bare TiN(100) surface, surface Ti atom (bonded to H and 5 N; 0.1 Å below the adsorbate-free surface's top heavy atom) beside intact adsorbed SiH(NMe2)3, areal coverage of 0.86 per square nanometer by r2SCAN on r2SCAN+rVV10 geometries => ground-state Bader charge of Ti 1.82 e, Ti Bader charge (core-hole state, incl. hole charge) 1.43 e
clean (101) face of TiO₂ in the anatase structure, surface Ti atom (bonded to 5 O, and to Cl of the adsorbate; 0.7 Å below the adsorbate-free surface's top heavy atom; one of 3 alike) beside the adsorbed product of the step HfCl4 → HfCl3* + Cl*, areal coverage of 0.86 per square nanometer by r2SCAN on r2SCAN+rVV10 geometries (remark: the product may have lower forms; less sure, as electrons probably drifted into a level that the hole pulls down) => Ti Bader charge (core-hole state, incl. hole charge) 2.07 e
clean C54-TiSi₂(001), surface Ti atom (bonded to 7 Si, and to O of the adsorbate; 0.1 Å above the adsorbate-free surface's top heavy atom) beside intact adsorbed AlMe2(OiPr), areal coverage of 0.64 per square nanometer by r2SCAN on r2SCAN+rVV10 geometries (remark: the thin slab distorts; the surface is metastable, as it has a lower form; a bond of the surface opens) => ground-state Bader charge of Ti 1.37 e, Ti Bader charge (core-hole state, incl. hole charge) 0.97 e